{"formula": "gaseous RhF(OH)⁺", "case": "triplet, cation of: fluoro(hydroxo)rhodium", "xc": "PBE0-D3(BJ)//ωB97X-D3(BJ)", "electronic energy of the quintet relative to the triplet [eV]": 0.22}